First-principles data

Task: estimate the DFT (r2SCAN) result for Ba4Mg3Au [P4/mmm].
Answer: bandwidth of hyperbolic dispersion 0.00 eV and ⟨ε2^inter⟩ (800–2500 nm) 19

Task: estimate the DFT (r2SCAN) result for W2CuYbO8 [P2/c, No. 13].
Answer: bandwidth of hyperbolic dispersion 0.00 eV and ⟨ε2^inter⟩ (800–2500 nm) 0.45

Q: What does r²SCAN+rVV10 give for Y8AsTe4Se3 [R-3m]?
A: The bandwidth of hyperbolic dispersion is 0.62 eV and the ⟨ε2^inter⟩ (800–2500 nm) is 21.

Task: estimate the DFT (r2SCAN) result for La2PtCu4Ga3 [P-4m2].
Answer: bandwidth of hyperbolic dispersion 0.00 eV and ⟨ε2^inter⟩ (800–2500 nm) 41

Q: What does DFT (r2SCAN) give for Al6Ga2Sr [P4/mmm, No. 123]?
A: The bandwidth of hyperbolic dispersion is 0.00 eV and the ⟨ε2^inter⟩ (800–2500 nm) is 50.

Q: What does DFT (r2SCAN) give for AgMg3Y [P2_1/m, No. 11]?
A: The bandwidth of hyperbolic dispersion is 0.00 eV and the ⟨ε2^inter⟩ (800–2500 nm) is 49.

Q: What does DFT (r2SCAN) give for In3ZnCa2 [Pmm2, No. 25]?
A: The bandwidth of hyperbolic dispersion is 0.41 eV and the ⟨ε2^inter⟩ (800–2500 nm) is 14.

Q: What does DFT (r2SCAN) give for Pt6La2P [C2/m, No. 12]?
A: The bandwidth of hyperbolic dispersion is 0.00 eV and the ⟨ε2^inter⟩ (800–2500 nm) is 39.

Task: estimate the DFT (r2SCAN) result for CaPd4ZnAl2 [R-3m].
Answer: bandwidth of hyperbolic dispersion 0.00 eV and ⟨ε2^inter⟩ (800–2500 nm) 29

Task: estimate the DFT (r2SCAN) result for Ti4VN4 [I4/m].
Answer: bandwidth of hyperbolic dispersion 0.00 eV and ⟨ε2^inter⟩ (800–2500 nm) 43

Task: estimate the DFT (r2SCAN) result for Cu2KSe2 [I4/mmm, No. 139].
Answer: bandwidth of hyperbolic dispersion 0.42 eV and ⟨ε2^inter⟩ (800–2500 nm) 3.6

Q: What does DFT (r2SCAN) give for SnPdMg3 [Pmma, No. 51]?
A: The bandwidth of hyperbolic dispersion is 0.00 eV and the ⟨ε2^inter⟩ (800–2500 nm) is 37.

Q: What does DFT (r2SCAN) give for La6Ag5Au [Cmmm]?
A: The bandwidth of hyperbolic dispersion is 0.00 eV and the ⟨ε2^inter⟩ (800–2500 nm) is 23.

Q: What does DFT (r2SCAN) give for Al3Ga8Zn2 [Cmmm, No. 65]?
A: The bandwidth of hyperbolic dispersion is 0.00 eV and the ⟨ε2^inter⟩ (800–2500 nm) is 92.

Q: What does DFT (r2SCAN) give for AuPt3Y2Ge4 [P-4m2, No. 115]?
A: The bandwidth of hyperbolic dispersion is 0.00 eV and the ⟨ε2^inter⟩ (800–2500 nm) is 24.

Task: estimate the DFT (r2SCAN) result for Cr2Ni9Sn [P4/mmm].
Answer: bandwidth of hyperbolic dispersion 0.00 eV and ⟨ε2^inter⟩ (800–2500 nm) 53

Q: What does DFT (r2SCAN) give for AlTaPt2 [P4/mmm, No. 123]?
A: The bandwidth of hyperbolic dispersion is 0.00 eV and the ⟨ε2^inter⟩ (800–2500 nm) is 31.

Q: What does r²SCAN+rVV10 give for Au3BaSb [Cmcm, No. 63]?
A: The bandwidth of hyperbolic dispersion is 0.00 eV and the ⟨ε2^inter⟩ (800–2500 nm) is 39.

Task: estimate the DFT (r2SCAN) result for AuRhLa3O [P2_1/m, No. 11].
Answer: bandwidth of hyperbolic dispersion 0.00 eV and ⟨ε2^inter⟩ (800–2500 nm) 29

Q: What does DFT (r2SCAN) give for AuNi3Sc4 [R-3m, No. 166]?
A: The bandwidth of hyperbolic dispersion is 0.00 eV and the ⟨ε2^inter⟩ (800–2500 nm) is 9.7.

Task: estimate the DFT (r2SCAN) result for Ta5W4Pt [P4/mmm].
Answer: bandwidth of hyperbolic dispersion 0.00 eV and ⟨ε2^inter⟩ (800–2500 nm) 58

Q: What does DFT (r2SCAN) give for Ni8In2Sb [C2/m]?
A: The bandwidth of hyperbolic dispersion is 0.00 eV and the ⟨ε2^inter⟩ (800–2500 nm) is 34.

Q: What does DFT (r2SCAN) give for ZrHf5N5 [C2/m, No. 12]?
A: The bandwidth of hyperbolic dispersion is 0.00 eV and the ⟨ε2^inter⟩ (800–2500 nm) is 45.

Q: What does DFT (r2SCAN) give for PtRuYGe2 [I-4m2, No. 119]?
A: The bandwidth of hyperbolic dispersion is 0.00 eV and the ⟨ε2^inter⟩ (800–2500 nm) is 26.

Task: estimate the DFT (r2SCAN) result for AlAu4Ag2Sr2 [I4/mmm, No. 139].
Answer: bandwidth of hyperbolic dispersion 0.00 eV and ⟨ε2^inter⟩ (800–2500 nm) 29

Task: estimate the DFT (r2SCAN) result for IrCoFe6 [Cmmm, No. 65].
Answer: bandwidth of hyperbolic dispersion 0.00 eV and ⟨ε2^inter⟩ (800–2500 nm) 38

Task: estimate the DFT (r2SCAN) result for BaCaZn10 [Pmmm].
Answer: bandwidth of hyperbolic dispersion 0.00 eV and ⟨ε2^inter⟩ (800–2500 nm) 37

Q: What does DFT (r2SCAN) give for Au2RuMg8 [Immm, No. 71]?
A: The bandwidth of hyperbolic dispersion is 0.00 eV and the ⟨ε2^inter⟩ (800–2500 nm) is 38.

Task: estimate the DFT (r2SCAN) result for Rh5Mg3Si6 [Pmmn, No. 59].
Answer: bandwidth of hyperbolic dispersion 0.00 eV and ⟨ε2^inter⟩ (800–2500 nm) 40

Q: What does DFT (r2SCAN) give for ZnNi2B [C2/m, No. 12]?
A: The bandwidth of hyperbolic dispersion is 0.00 eV and the ⟨ε2^inter⟩ (800–2500 nm) is 33.

Q: What does DFT (r2SCAN) give for AlCu6Sr [Immm, No. 71]?
A: The bandwidth of hyperbolic dispersion is 0.00 eV and the ⟨ε2^inter⟩ (800–2500 nm) is 32.

Task: estimate the DFT (r2SCAN) result for Sc3Pd2CuAl3 [P-62m].
Answer: bandwidth of hyperbolic dispersion 0.00 eV and ⟨ε2^inter⟩ (800–2500 nm) 30